Computed values

Formula	Case	Theory	Remark	Charge-state transition level (+/-) under the CBM [eV]
Cl on O's site in amorphous InGaZnO4 of low density (4.75 g/cm³)	at an O site originally bonded to Ga at 1.88 Å, In at 2.10 Å, In at 2.22 Å, Zn at 2.48 Å	DFT-HSE06	a learned potential made the glass; not checked against measurements; one site in one model; may include the glass's own relaxation; includes a lasting rearrangement of the glass	-0.01